Calculated properties

Si(100)-(2×1), with one H on each dimer atom, C atom (in C5H9O2; bonded to 3 H and C; one of 2 alike) of reacted acetylacetone (enol) (turned into C5H9O2 (with H from the slab, on Si)), coverage 0.85 per nm² by HSE06 ΔSCF on r²SCAN+rVV10 geometries (remark: other products may be lower) => BE(C 1s) relative to E_vac of the surface prior to adsorption (single-line experimental calibration) 289.22 eV